DFT results

When a free-standing (-101) film of 8 cation layers cut from monoclinic (P21/c) ZrO2 (with 4 H2O taken up on each face per 35 Å² cell) is calculated with r2SCAN on r2SCAN+rVV10 geometries (remark: not checked against measurements; some molecules are loosely bound and turn easily; sensitive to the arrangement of H), the abs(E_vac(top face) − E_vac(bottom face)) is 0.00 eV.

We ran PBEsol on r2SCAN+rVV10 geometries on a free-standing (101) film of 5 cation layers cut from tetragonal (P42/nmc) HfO2 (indexed on a 3.6 × 3.6 × 5.2 Å cell, with 5 H2O taken up on each face per 45 Å² cell) (remark: not checked against measurements; it may have no barrier to the lower form; some molecules are loosely bound and turn easily; sensitive to the arrangement of H; only metastable) and found that its abs(E_vac(top face) − E_vac(bottom face)) is 0.00 eV.